Ge3Si3C2 (space group R3m), As substituting for Si (next to 3 C and 1 Si), 1 in 12 by PBE → lattice constant a 3.605 Å, lattice constant c 35.73 Å, mean distance from the doped site to its 4 nearest neighbours 2.383 Å, change in volume per atom 2.263 %
(112̄0) Pb₄SnSe₃Te₂ surface (space group R3m), 8.9 Å film by HSEsol → ionization potential 5.09 eV
ordered MoSe₁.₅Te₀.₅ (space group P3m1), arsenic dopant on a selenium site (site 1 of 3), under -3% of biaxial strain in the (0001) plane, 1 in 12 by PET-MAD-S 1.6+D3(BJ) (machine-learned potential) → substitution energy 0.88 eV
Nb₂FeNiS₂ (space group Pm), antimony dopant on a niobium site (site 2 of 2), 25% Sb by PBE (remark: doubtful) → density of states within about 0.4 eV of the Fermi level 0.694 states/eV per atom
InGa2Al2As5 (space group R3m), (11-20) surface, 6.2 Å film by r2SCAN → calculated smallest direct gap 0.786 eV
(112̄0) ordered Ba₀.₅Sr₀.₅F₂ surface (space group R3̄m), 4.3 Å film by HSE06@PBE → ionization potential 8.67 eV
SrCaSi (space group Pnma), (010) surface, 7.3 Å film by PBEsol → mean distance to the nearest neighbour 2.947 Å, distance between the film's outermost nuclei 5.872 Å, shortest distance between two atoms 2.849 Å
Hf₂ZrSnSi₄O₁₆ (space group P4̄m2) by SevenNet-0 (machine-learned potential) → volume 11.1 Å³ per atom
RuCuAl4 (space group R-3m), (11-20) surface, 4.0 Å film by PET-OMat-S (machine-learned potential) → surface energy 1.28 J/m²
hafnium silicate (space group P2) by PBEsol → mean distance from Hf to its 4 nearest neighbours 1.963 Å
LuF3 (space group P-3m1), (11-20) surface, 5.8 Å film by PET-OMat-S (machine-learned potential) → surface energy 0.49 J/m²
BiSbSe₂I₂ (space group Pmc2₁) by PBE (remark: doubtful: it includes the strain energy of another functional's geometry) → formation energy -0.42 eV per atom
In2SeS (space group R3m), sheet, 2 layers by HSE06@PBE (remark: doubtful) → electron affinity 4.22 eV
Au2PbP2 (space group Cmcm), neutral Au-on-Pb antisite, 30-atom cell, from the pure elements by LAK (remark: doubtful: it includes the strain energy of another functional's geometry) → formation energy -0.28 eV
Hf2ZrS6 (space group C2/m), sheet, 2 layers by HSE06@PBE → electron affinity 4.87 eV
CsCl-type IrGa (space group Pm3̄m), aluminum dopant on a gallium site, 1 in 16 by PET-OMat-S (machine-learned potential) → substitution energy -1.08 eV
SnSi₃H, freestanding sheet, with F for the outermost H by HSE03 → ionization potential 7.04 eV
3R-molybdenum diselenide, freestanding sheet, 1 layer by rev-vdW-DF2 → electron affinity 4.03 eV
(100) RuPt surface (space group Pmn2₁), 5.4 Å film by PBEsol → surface energy 2.86 J/m²
TaNb2VO8 (space group P-1) by r2SCAN (remark: doubtful: it includes the strain energy of another functional's geometry) → energy of mixing from TaNb3O8 and TaV3O8 in the C2/m structure -58.40 meV/atom
(112̄0) CdZnSeTe surface (space group P3m1), 6.5 Å film by PBE → electron affinity 3.83 eV
CaGa₂ (space group P6₃/mmc), neutral carbon interstitial defect, 24-atom cell, Ga-rich by PBE+D3(BJ) (remark: doubtful: it includes the strain energy of another functional's geometry) → formation energy 2.37 eV
(010) Ga₂AlN₃ surface (space group Imm2), 14.3 Å film by HSE06@PBE → ionization potential 6.78 eV
BiSb₃Se₂Te₄ (space group Cm), freestanding sheet, 2 layers by PBE0@PBE → calculated smallest direct gap 1.136 eV
AlN (space group F-43m) by PBEsol+D3(BJ)-ATM → mean electronic relative permittivity 4.618 [measured: electronic permittivity 4.2 (zinc blende)]
Sb₂S₂Te (space group C2/m) by HSE06 → calculated band gap 1.10 eV
ordered Mg₀.₅Zn₀.₅Se (space group P3m1), neutral zinc-site vacancy (site 1 of 3), 36-atom cell, from the pure elements by PET-OMat-S (machine-learned potential) → formation energy 3.20 eV
ordered Na₀.₅Li₀.₅H (space group P4/mmm) by PBE+D3(BJ) → highest zone-centre vibration of the computed cell 1079 cm⁻¹, energy of mixing from NaH and LiH in the Fm-3m structure 74.47 meV/atom
(112̄0) ordered AlAs₀.₂Sb₀.₈ surface (space group R3m), 4.3 Å film by PBEsol → ionization potential 5.25 eV
(311) strontium hexaboride surface (space group Pm3̄m), 5.0 Å film by r2SCAN → mean distance to the nearest neighbour 1.834 Å, distance between the film's outermost nuclei 4.757 Å, shortest distance between two atoms 1.611 Å
Si₅C (space group Imm2), neutral carbon antisite on the silicon site (next to 2 C), 30-atom cell by PBEsol → density of states within about 0.4 eV of the Fermi level 0.110 states/eV per atom
(100) PdNiGeSi surface (space group Pmn2₁), 3.4 Å film by PBE (remark: doubtful: it includes the strain energy of another functional's geometry) → surface energy 1.37 J/m²